r2SCAN shifted to the HSE06 gap + SOC gives BiScS3 in R3c a refractive index perpendicular to the c axis at 589 nm of 3.77 and a real part of the refractive index for E ∥ c at 589 nm of 3.54.
r2SCAN shifted to the HSE06 gap predicts that SrCdAsH in P63mc has a refractive index perpendicular to the c axis at 589 nm of 3.36 and a real part of the refractive index for E ∥ c at 589 nm of 2.84.